Simulation summary

Task: estimate the GGA-PBEsol result for a single Co adatom on Ru(0001) with Sn in a quarter of its top layer (remark: the same calculation in r2SCAN+rVV10 missed its lab check on metal adatoms; the added element's arrangement is assumed).
Answer: energy of adsorption from the free atom (negative for stable adsorption) -4.451 eV

Task: estimate the HISS + transition-state theory with a kT/h prefactor result for near-interfacial V_O in an amorphous HfO2/InGaZnO4 bilayer, both layers amorphous (0.5 Å into the amorphous InGaZnO4 from interface 2, total charge +1, reaction: H in the O vacancy → the vacancy + H on a nearby anion) (remark: one path at one site in one model; the products have a lower arrangement; not checked against measurements).
Answer: common logarithm of the zero-point-corrected back-reaction rate in s⁻¹ at 125 °C 7.6 and common logarithm of the zero-point-corrected back-reaction rate in s⁻¹ at 400 °C 10.0

Q: What does PBE0-D3(BJ)//ωB97X-D3(BJ) give for the gas-phase dissociative electron attachment e⁻ + HfCp(OH)2 → Hf(OH)2 + Cp⁻ (remark: not checked against measurements)?
A: The thermochemical threshold at 0 K is 2.58 eV.

Task: estimate the HSE06-D3(BJ)//r²SCAN+rVV10 result for the reaction O-H* + hexyne → O-(hexyne·H)* (hexyne = 3-hexyne) on amorphous SiO2 with 4.1 OH/nm² (1.45 nm² surface unit cell) (remark: r2SCAN+rVV10 missed its lab check on barriers; one patch of a glass that a learned potential made; the slab has a lower form).
Answer: activation barrier from the adsorbed state 1.81 eV and E_TS − E(separated reactants) 0.88 eV

Q: What does PBEsol at r²SCAN's lattice give for Cl substituting for N in hexagonal gallium nitride (defect charge +2, point group C3v)?
A: The average distance between the defect Cl and its 4 neighbouring Ga atoms in a supercell of 72 lattice sites sampled at a single k-point is 2.366 Å.

Task: estimate the LAK on r²SCAN geometries result for InP (space group F-43m) doped with 6.1×10²⁰ cm⁻³ O occupying 3.12% of the P sublattice (regular array of uncharged dopant atoms, r2SCAN+rVV10-optimized cell of the undoped host, spin-orbit effects omitted) (remark: not checked against measurements; its carriers are neither clearly free nor bound).
Answer: energy shift of the top of the valence band on doping, with the cores of the host atoms lined up -0.056 eV, VBM spectral weight 94 % and O character of the VBM 0.9 %

Task: estimate the ωB97M-V//PBE0-D3(BJ) result for the gas-phase reaction ZrCl3(NEt2) → ZrHCl3 + EtN=CHMe (remark: not checked against measurements).
Answer: reaction enthalpy ΔH_r at T = 298 K 212.5 kJ mol⁻¹, ΔG (298 K, 1 bar) 160 kJ mol⁻¹, ΔG (500 K, 1 bar) 121 kJ mol⁻¹ and ΔG (700 K, 1 bar) 81 kJ mol⁻¹

Q: What does r²SCAN give for an O atom (bonded to 1 In and 2 Ga; 3.22 Å from the defect) at an O vacancy holding one H (charge -1; as H on metal; the missing O was bonded to 2 In and 1 Ga; nearest metals In at 1.9 Å, In at 2.5 Å, Ga at 3.1 Å, Ga at 3.7 Å and Ga at 3.8 Å) in amorphous InGaZnO4 (remark: not checked against measurements; a learned potential made the glass; it may ionize in a larger cell; metals trap two of the electrons, and in HSE06 such forms are almost never as stable as charge +1; without the cell's charged background, about 0.2 eV higher per unit of positive charge; with the core hole its sign may differ)?
A: The O 1s binding energy shift in the initial-state approximation, relative to the O mean in the pristine film is -0.12 eV and the initial-state O 1s core-level shift (CLS) from the same atom's binding energy in the pristine structure is -0.12 eV.

Task: estimate the HSE06-D3(BJ)//r²SCAN+rVV10 result for the etch step CH2F2(g) → CH2F (on 1 O) + F (on 1 Zr) (CH2F2 breaking its C-F bond) on bare monoclinic ZrO2(-111) slab (1.33 nm² supercell).
Answer: computed pre-reaction bandgap of the thin slab with surface states 5.25 eV, highest occupied orbital energy of the initial slab on the absolute vacuum scale -7.57 eV, pre-reaction lowest unoccupied energy level of the slab with respect to vacuum -2.32 eV, computed E_gap (thin slab, incl. surface states, TS) 4.92 eV and computed band gap of the thin slab with adsorbed products, including surface states 5.25 eV

Task: estimate the r²SCAN-D4/SMD//B3LYP-D4 with no outer waters result for [GaF2(H2O)4]+ + F- = [GaF3(H2O)3] + H2O (aqueous) (remark: the same calculation in ωB97M-V/SMD missed its lab check; the method's mean absolute error on like measurements is 8.8 log units).
Answer: binding constant expressed as log10 K at 25 °C 18.3

Q: What does r²SCAN give for Sn substituting for Hf next to interstitial N in baddeleyite-type hafnium oxide (charge -1, on the O site with 3 Hf at 2.04 to 2.14 Å, atom: N with 1 O at 1.45 Å, 1 Sn at 2.06 Å and 2 Hf at 2.12 to 2.22 Å, part of the defect)?
A: The ground-state Bader charge of N is -0.89 e.

Task: estimate the LAK on r²SCAN geometries result for a Ga atom (bonded to 4 O at 1.83 to 1.90 Å) (the higher in coupling of 2 such) in amorphous gallium zinc oxide with an atomic Ga:Zn ratio of 1:5 (sample 2, generated by quenching, no defect introduced) (remark: such values missed their lab check; a learned potential made the glass).
Answer: ⁷¹Ga QCC (C_Q) 10.4 MHz

Task: estimate the GGA-PBEsol result for hexagonal SrRh6As4 in P-6m2 (crystal structure from r2SCAN).
Answer: ballistic conductance per unit area across the (0001) plane 0.400 ×10¹⁵ S/m², ballistic conductance per unit area across the (10-10) plane 0.384 ×10¹⁵ S/m², ballistic conductance per unit area across the (11-20) plane 0.395 ×10¹⁵ S/m² and ballistic conductance per unit area across the (10-11) plane 0.393 ×10¹⁵ S/m²

Q: What does ωB97M(2) with measured sublimation enthalpies and rev-vdW-DF2's formation energy of the solid give for the reaction 9/2 [Cu(Me-amd)]2(g) + 9 [Al(CH3)2Cl]2(g) → Cu9Al4(s) + 9 Al(Me-amd)Cl2(g) + 5 Al(CH3)3(g) + 21 CH3(g) (Me-amd: N,N'-dimethylacetamidinate) (remark: the same calculation in ωB97M-V missed its lab check)?
A: The reaction enthalpy at 298 K is 31.16 eV.

Task: estimate the scalar-relativistic PBE0 result for the isolated neutral Co–Br diatomic system (collision: head-on, energy: CM frame, electronic state: lowest found) (remark: not checked against measurements).
Answer: minimum internuclear distance at a collision energy of 1000 eV 0.570 Å and minimum internuclear distance at a collision energy of 3000 eV 0.396 Å

Q: What does r²SCAN-D4//ωB97X-D3(BJ) give for gas-phase dissociative attachment (e + AlCl3(OH2) → H2O + AlCl3⁻) (remark: not checked against measurements)?
A: The thermochemical threshold at 0 K is -0.33 eV.

Q: What does scalar-relativistic ωB97M-V give for the isolated neutral Ni–Pt diatomic system (lowest-energy state found, classical scattering from the repulsive branch, as a function of c.m. collision energy) (remark: not checked against measurements)?
A: The σ_m at 100 eV is 4.27 Å², the σ_m at 300 eV is 2.78 Å², the σ_m at 1000 eV is 1.61 Å² and the σ_m at 3000 eV is 0.909 Å².

Task: estimate the LDA + Landauer transport result for the fcc Rh(111) / L10 TiAl(101) junction (stack order bottom → top, 13:6 coincidence-lattice match, strained by at most 1%, twist angle 16° between consecutive crystals' close-packed rows) (remark: the same calculation in r2SCAN missed its lab check on sharp joins of pure metals; an idealized interface; its magnetic state is unsure).
Answer: specific resistance of the spin-up channel 2.15 fΩ m² and RA_↓ 2.15 fΩ m²

Q: What does PBE0-D3(BJ)//ωB97X-D3(BJ) give for gaseous HiPr-amd (name: N,N'-diisopropylacetamidine)?
A: The vertical IP is 7.78 eV and the IP_ad is 7.43 eV.

Q: What does r²SCAN+rVV10 give for the reaction Si2H6(g) → Si2H5* + H* (dissociative adsorption) at the two atoms of the upper terrace's last dimer (bare Si and bare Si) on otherwise H-covered Si(001)-2×1 with rebonded SB steps (4.73 nm² cell) (remark: a bare dimer is flat rather than buckled in some state)?
A: The difference in zero-point energy between the transition state and the adsorbed state is 0.00 eV, the zero-point energy correction to the transition-state energy relative to the separated reactants is 0.01 eV, the ZPE correction to the adsorption energy of the unreacted adsorbed state is 0.02 eV and the ZPE(product) − ZPE(separated reactants) is 0.05 eV.

Q: What does HSE06-D3(BJ)//r²SCAN+rVV10 give for the etch step (*N)2(*NH)SiF + H2O(g) → (*N)2SiF(OH)···*NH2 (H2O adding across the Si-N back bond (to *NH)) on (0001) surface of β-Si3N4 terminated by F (6.0 nm⁻²) and NH (6.0 nm⁻²) (1.50 nm² supercell) (remark: one edge is a state of the slab's back)?
A: The computed pre-reaction bandgap of the thin slab with surface states is 5.01 eV, the highest occupied orbital energy of the initial slab on the absolute vacuum scale is -6.91 eV, the pre-reaction lowest unoccupied energy level of the slab with respect to vacuum is -1.90 eV, the computed E_gap (thin slab, incl. surface states, TS) is 5.02 eV and the computed band gap of the thin slab with adsorbed products, including surface states is 5.01 eV.

Task: estimate the rev-vdW-DF2 on r²SCAN+rVV10 geometries result for one NH3 molecule in hydrogenated amorphous silicon carbon nitride (SiCN:H) with 21 at.% H (model composition Si46N32C26H28) (lowest-energy site in one cell, centered 2.33 Å from the nearest atom of the pristine glass, shortest contact N–H 2.18 Å) (remark: not checked against measurements; the glass is a bond-switching model; for the intact gas, which may also react with the glass).
Answer: E(host + dissolved gas) − E(host) − E(free gas) -0.70 eV

Task: estimate the r²SCAN+rVV10 result for the 180° domain wall on (10-10) in wurtzite Al0.833Mg0.083Ti0.083N (the zigzag inversion boundary IDB*, one random arrangement of 216 sites).
Answer: a-axis lattice parameter (single domain) 3.146 Å and single-domain lattice parameter c 4.982 Å

Q: What does LAK on r²SCAN geometries give for an O atom (bonded to 1 In and 2 Ga at 1.82 to 2.09 Å) in non-crystalline In–Ga–Zn oxide with [In]:[Ga]:[Zn] = 4:2:3 (sample 5, generated by quenching, no defect introduced) (remark: such values missed their lab check; a learned potential made the glass)?
A: The ¹⁷O quadrupolar coupling constant C_Q is 5.26 MHz.